Simulation summary

gaseous SnH2F⁻, singlet, anion of: fluorodihydridotin
functional: ωB97X-D3(BJ)
harmonic wavenumber (mode 1 of 6 in ascending order): 463 cm-1
harmonic wavenumber (mode 2 of 6 in ascending order): 551 cm-1
harmonic wavenumber (mode 3 of 6 in ascending order): 593 cm-1
harmonic wavenumber (mode 4 of 6 in ascending order): 777 cm-1
harmonic wavenumber (mode 5 of 6 in ascending order): 1577 cm-1
harmonic wavenumber (mode 6 of 6 in ascending order): 1586 cm-1